MgCu4As2 (space group #136) by r2SCAN meta-GGA -> ΔEf -0.15 eV atom⁻¹
BiCd2SbI4 (space group #10), temperature: 600, bands: hse06, carriers: electrons, doping: 19 by strained cells' stresses (r2SCAN+rVV10) -> longitudinal (P-wave) modulus fed into AMSET 32 GPa
Ag2TeS (space group Cmc21) by r2SCAN+rVV10, from the optical spectrum -> plasma frequency of the Drude term 1.59 eV
MgAlB4(221) surface (space group #65) by r2SCAN meta-GGA -> specific surface energy 1.80 J m⁻²